First-principles data

[DFT-r2SCAN] Na2PbHg3Cl12 (space group C2/m): volume = 28.9 Å³/atom
[DFT-PBE] WC on 1.8 nm HfO2 and 0.5 nm SiO2, cap plane with 2 Y: interface separation work (W_sep) = 4.88 J m-2
[DFT-PBE] Au2Be (space group I4/mcm), (110) surface: surface energy γ = 1.02 J m-2
[DFT-PBE] CsCaNi4As4 (space group P4/mmm): ρ_calc = 5.81 g cm⁻³, energy relative to competing phases = 11 meV atom⁻¹, E_coh per atom = 3.87 eV atom⁻¹, electronic DOS g(EF) = 0.66 per eV per atom